TaFeCo2As2 (Pmc21); SevenNet-l3i5 (machine-learned potential); G_VRH: 48.94 GPa; modulus of elasticity (Hill average): 134.0 GPa; maximum zone-centre phonon frequency ω_max of the modelled cell: 326.4 cm⁻¹; polycrystalline Poisson's ratio ν (Hill average): 0.369; v_L (polycrystal): 4.742 km s⁻¹; speed of sound (shear waves, polycrystal): 2.159 km s⁻¹
CmCd3O4 (Pm-3m); PBEsol; G_VRH: 45.88 GPa; modulus of elasticity (Hill average): 123.8 GPa; maximum zone-centre phonon frequency ω_max of the modelled cell: 275.5 cm⁻¹; largest on-site spin moment: 6.320 μB; ΔH_mix referenced to CmO (Fm-3m) and CdO (Fm-3m): -61.10 meV atom⁻¹; polycrystalline Poisson's ratio ν (Hill average): 0.349
ordered CuIn0.5Al0.5Te2 (I-4, #82); PET-OMat-S (machine-learned potential); G_VRH: 20.06 GPa; modulus of elasticity (Hill average): 52.50 GPa; single-crystal elastic constant C11: 62.14 GPa; single-crystal elastic constant C12: 37.52 GPa; single-crystal elastic constant C13: 37.54 GPa; single-crystal elastic constant C33: 62.22 GPa
ordered AlP0.5Sb0.5 (Pmn2_1, #31); vdW-DF2; G_VRH: 35.22 GPa; modulus of elasticity (Hill average): 86.64 GPa; polycrystalline Poisson's ratio ν (Hill average): 0.230; Vickers hardness predicted by an empirical model: 5.318 GPa; v_L (polycrystal): 5.562 km s⁻¹; speed of sound (shear waves, polycrystal): 3.293 km s⁻¹
TiCo5 (Cmmm, #65); MEAM (force field) (remark: doubtful: it relaxed to a cell whose proportions differ from the given one's by over 8%); G_VRH: 78.91 GPa; modulus of elasticity (Hill average): 208.3 GPa; polycrystalline Poisson's ratio ν (Hill average): 0.320; v_L (polycrystal): 6.006 km s⁻¹; speed of sound (shear waves, polycrystal): 3.089 km s⁻¹; Θ_D (elastic): 456.8 K
Ti8CuNi2Pt (I4/mmm, #139); PET-OMat-S (machine-learned potential); G_VRH: 51.76 GPa; modulus of elasticity (Hill average): 137.9 GPa; maximum zone-centre phonon frequency ω_max of the modelled cell: 310.4 cm⁻¹; energy of mixing ΔE_mix (reference states: Ti4NiPt and Ti4CuNi, both in space group P4/mmm): -7.509 meV atom⁻¹; polycrystalline Poisson's ratio ν (Hill average): 0.332; v_L (polycrystal): 5.460 km s⁻¹
Cs4Ac3YTe8 (C2/m); MACE-MPA-0 (machine-learned potential); G_VRH: 13.76 GPa; modulus of elasticity (Hill average): 34.70 GPa; maximum zone-centre phonon frequency ω_max of the modelled cell: 151.2 cm⁻¹; energy of mixing ΔE_mix (reference states: CsAcTe2 and CsYTe2, both in space group P63/mmc): 11.40 meV atom⁻¹; polycrystalline Poisson's ratio ν (Hill average): 0.261; v_L (polycrystal): 2.825 km s⁻¹
LuO2 (C2/m, #12); HSE06; G_VRH: 78.94 GPa; modulus of elasticity (Hill average): 204.8 GPa; polycrystalline Poisson's ratio ν (Hill average): 0.297; v_L (polycrystal): 5.402 km s⁻¹; speed of sound (shear waves, polycrystal): 2.900 km s⁻¹; Θ_D (elastic): 418.7 K
VRhNi2 (P4/mmm, #123); PET-OMat-S (machine-learned potential); G_VRH: 109.8 GPa; modulus of elasticity (Hill average): 281.4 GPa; single-crystal elastic constant C11: 322.7 GPa; single-crystal elastic constant C12: 171.5 GPa; single-crystal elastic constant C13: 157.4 GPa; single-crystal elastic constant C33: 311.4 GPa
La3Au3As2PH3 (R3, #146); PET-OMat-S+D3(BJ) (machine-learned potential); G_VRH: 45.95 GPa; modulus of elasticity (Hill average): 117.5 GPa; maximum zone-centre phonon frequency ω_max of the modelled cell: 1224 cm⁻¹; energy of mixing ΔE_mix (reference states: LaAuAsH and LaAuPH, both in space group P3m1): -2.626 meV atom⁻¹; polycrystalline Poisson's ratio ν (Hill average): 0.278; v_L (polycrystal): 4.021 km s⁻¹
HfTi5In6 (Immm, #71); SevenNet-l3i5 (machine-learned potential); G_VRH: 25.07 GPa; modulus of elasticity (Hill average): 69.33 GPa; polycrystalline Poisson's ratio ν (Hill average): 0.383; v_L (polycrystal): 4.118 km s⁻¹; speed of sound (shear waves, polycrystal): 1.796 km s⁻¹; Θ_D (elastic): 223.6 K
Ba3SrTiCoO8 (Amm2, #38); PET-OMat-S (machine-learned potential); G_VRH: 52.60 GPa; modulus of elasticity (Hill average): 132.2 GPa; maximum zone-centre phonon frequency ω_max of the modelled cell: 659.8 cm⁻¹; energy of mixing ΔE_mix (reference states: Sr4TiCoO8 and Ba4TiCoO8, both in space group Cmmm): 13.25 meV atom⁻¹; polycrystalline Poisson's ratio ν (Hill average): 0.257; v_L (polycrystal): 5.255 km s⁻¹
CsRbNiCl5 (Imm2, #44); r2SCAN; G_VRH: 6.63 GPa; modulus of elasticity (Hill average): 17.09 GPa; largest on-site spin moment: 0.837 μB; energy of mixing ΔE_mix (reference states: Cs2NiCl5 and Rb2NiCl5, both in space group I4mm): 4.246 meV atom⁻¹; polycrystalline Poisson's ratio ν (Hill average): 0.289; v_L (polycrystal): 2.719 km s⁻¹
Co2Pt3Ni4 (C2/m, #12); PET-OMat-S (machine-learned potential); G_VRH: 88.76 GPa; modulus of elasticity (Hill average): 230.9 GPa; polycrystalline Poisson's ratio ν (Hill average): 0.301; v_L (polycrystal): 4.753 km s⁻¹; speed of sound (shear waves, polycrystal): 2.538 km s⁻¹; Θ_D (elastic): 363.1 K
CaSn3Se4 (Pm-3m, #221); r2SCAN; G_VRH: 30.16 GPa; modulus of elasticity (Hill average): 76.05 GPa; polycrystalline Poisson's ratio ν (Hill average): 0.261; v_L (polycrystal): 4.135 km s⁻¹; speed of sound (shear waves, polycrystal): 2.352 km s⁻¹; Θ_D (elastic): 259.1 K
Zn2SiF8 (C2/m, #12); PET-MAD-S 1.6 (machine-learned potential); G_VRH: 28.45 GPa; modulus of elasticity (Hill average): 76.20 GPa; polycrystalline Poisson's ratio ν (Hill average): 0.339; v_L (polycrystal): 5.181 km s⁻¹; speed of sound (shear waves, polycrystal): 2.555 km s⁻¹; Θ_D (elastic): 386.7 K